Calculations on the (311) facet of cubic MgRhIn2 in Fm-3m, No. 225 with r2SCAN+rVV10 yield a surface formation energy of 0.54 J/m². Calculations on the (0001) surface of Li4BiNb3O12 in R3 with r2SCAN (remark: may be polar) yield a surface formation energy of 1.16 J/m².